Simulation summary

[r2SCAN] lithium-doped ZnO with a dopant concentration of 10^15.3 cm⁻³, annealed at 950 °C after growth at 950 °C, an anion share of 1 and a hydrogen partial pressure of 10^0 bar (remark: hydrogen from H2 or its compound with the anion, whichever gives it the lower chemical potential): Fermi energy at room temperature = 0.271 eV, acceptor binding energy = 0.234 eV, log10 of the solubility limit in cm⁻³ = 20.81, supersaturation (μ − μ_sat) = -1.95 eV